DFT results

crystal  theory  crystal density [g/cc]  E_hull (compound itself excluded from the hull) [meV per atom]  cohesion energy [eV atom⁻¹]
gamma-TaON  r2SCAN+rVV10  8.73  78  7.49